Simulation summary

transition-state theory on optB88-vdW//r2SCAN+rVV10 predicts that the reaction O-H* + Ta(NMe2)5 → O-Ta(NMe2)4* + HNMe2 (Ta(NMe2)5 = pentakis(dimethylamido)tantalum) at a full inhibitor layer of acetic acid (bound by AcOH + OH* → C2H3O2* + H2O; 0.7 per nm²) on methylated amorphous SiO2 (a model of SiOCH), with 2.8 Si-CH3 and 1.4 OH per nm² (1.45 nm² cell, gas at 10 Pa) (remark: not checked against measurements; one patch of a glass that a learned potential made; the slab may have a lower form; with estimated vibrations) has a Arrhenius activation energy of the reaction from the adsorbed state (250 °C) of 0.81 eV, a log10 of the rate constant of the reaction from the adsorbed state in s⁻¹ (250 °C) of 6.1, a log10 of the reverse rate constant in s⁻¹ (250 °C) of 4.3 and a log10 of the reaction probability per collision (250 °C) of -5.7.